DFT results

| Formula | Symmetry | Case | Functional | Calculated band gap [eV] |
|---|---|---|---|---|
| Y2SSe2 | No. 71 | biaxially strained by +3% in the (100) plane, cell otherwise fixed | DD-r2SCANH | 2.4 |